Simulation summary

A zirconium–oxygen divacancy (Va<sub>Zr</sub>–Va<sub>O</sub>) in monoclinic zirconium dioxide (charge -1, spin 1/2, on the O site with 3 Zr at a mean 2.09 Å, about C1 symmetry, nucleus: Zr with 7 O at 2.06 to 2.26 Å, 2.22 Å from the atom with the most spin) was studied in DFT-HSE06 (remark: this charge is never the stable one), where its e²qQ/h (⁹¹Zr) equals -27.1 MHz, its EFG asymmetry (V<sub>xx</sub> − V<sub>yy</sub>)/V<sub>zz</sub> equals 0.46, its N↑ − N↓ in the atom's Voronoi cell equals -0.013 electrons, its site-projected net spin of s character (PAW sphere) equals -0.002 electrons, its N<sub>p</sub>↑ − N<sub>p</sub>↓ in the atom's PAW sphere equals -0.001 electrons and its d-orbital spin population in the atom's PAW sphere equals -0.010 electrons.

Within DD-PBE0 on HSE06 geometries, an oxygen divacancy (Va<sub>O</sub>–Va<sub>O</sub>) in monoclinic HZO [Pc] (polar orthorhombic phase, Hf and Zr in alternate (001) planes, charge -1, spin 1/2, on the O site with 2 Hf and 2 Zr at a mean 2.19 Å and the O site with 2 Hf and 2 Zr at a mean 2.19 Å, about C1 symmetry, nucleus: Zr with 5 O at 2.12 to 2.28 Å, with the most spin) (remark: not checked against measurements; this charge is never the stable one) is found to have an e²qQ/h (⁹¹Zr) of -24.9 MHz.